crystal	symmetry	theory	states at the Fermi level [per eV per atom]
SnZn₂Au₉Ca₂	C222	r²SCAN	0.38